| Formula | System | Theory | Remark | Result |
|---|---|---|---|---|
| phosphosilicate glass (PSG) with P:Si = 1:8 (Si32P4O74 model) | one HCl molecule, at one cell's bottleneck, in a ring of 9 Si, 1 P and 10 O atoms, centred 2.23 Å from the nearest atom of the undisturbed glass, closest contact H to O 2.14 Å | r2SCAN on r2SCAN+rVV10 geometries | not checked against measurements; the glass is a bond-switching model; for the intact gas, which may also react with the glass | gas permeation barrier, taken as the maximum insertion energy along the easiest path through the glass with respect to the free gas 1.26 eV; E_TS − E_min for diffusion (TS: highest point of the easiest path through the glass, min: lowest-energy site) 1.36 eV |
| Br + SiH3CH3 → HBr + SiH2CH3 (abstraction, gas phase) | - | CCSD(T)//ωB97X-D3(BJ) | - | enthalpy change of the reaction at 298 K 22.5 kJ mol⁻¹ |